DFT results

| compound | space group | case | method | result |
|---|---|---|---|---|
| tetragonal Nb<sub>7</sub>Au | P4/mmm, #123 | - | HSE06 | formation energy per atom -0.08 eV atom⁻¹ |
| triclinic As<sub>2</sub>OS<sub>2</sub> | P1, #1 | - | HSE06+D3(BJ) | calculated VBM–CBM gap 1.67 eV |
| Ca2Mg3CdSb4 | Cm | - | PBEsol | bulk modulus B 43 GPa |
| hexagonal GaBr<sub>2</sub>I | P6<sub>3</sub>/mmc, #194 | -1.5% (11-20) biaxial strain | PET-OMat-S (machine-learned potential) | E<sub>strained</sub> − E<sub>unstrained</sub> 1.218 meV/atom; mean in-plane stress (negative in compression) -0.274 GPa |
| trigonal SbSeBr | P3m1, #156 | - | PET-OMAD-S+D3(BJ) (machine-learned potential) | Tr(κ<sub>L</sub>)/3 at 300 K 2.363 W m⁻¹ K⁻¹; κ<sub>ph</sub>(300 K) perpendicular to the c axis 2.941 W m⁻¹ K⁻¹; phonon thermal conductivity along the c-axis at 300 K 1.208 W m⁻¹ K⁻¹; isotopically pure lattice thermal conductivity κ<sub>pure</sub> at 300 K, averaged over x, y and z 2.382 W m⁻¹ K⁻¹ |
| monoclinic Al<sub>2</sub>Si<sub>2</sub>O<sub>7</sub> | C2/m, #12 | - | PBEsol | aggregate shear-wave velocity V<sub>S</sub> 4.823 km s⁻¹; elastic Debye temperature θ<sub>D</sub> 752.1 K |
| orthorhombic BaCu<sub>2</sub>P<sub>4</sub> | Fddd, #70 | at the lattice parameters of BaAu<sub>2</sub>P<sub>4</sub> | HSEsol | calculated E<sub>g</sub>^dir 0.825 eV |
| Ca2MgH6 | P-3m1 | - | HSE06 | V/N 10.4 Å^3/atom |
| tetragonal K<sub>2</sub>TiH<sub>5</sub> | P4/mmm, #123 | - | PBEsol | net spin moment 0.00 Bohr magnetons per atom |
| SnGeSi6 | Pmm2 | +4.5% shear strain between [010] and [001] | vdW-DF2 | lowest ω<sub>opt</sub>(Γ) (< 0 if imaginary) 73.33 cm⁻¹ |
| cubic Ta<sub>6</sub>AlSn | Pm-3, #200 | - | PBEsol | lowest ω<sub>opt</sub>(Γ) (< 0 if imaginary) -68.64 cm⁻¹ |
| rhombohedral ordered Ga<sub>0.8</sub>Al<sub>0.2</sub>P<sub>0.2</sub>As<sub>0.8</sub> | R3m, #160 | -0.75% (0001) biaxial strain | r2SCAN | E<sub>strained</sub> − E<sub>unstrained</sub> 1.413 meV/atom; mean in-plane stress (negative in compression) -1.373 GPa |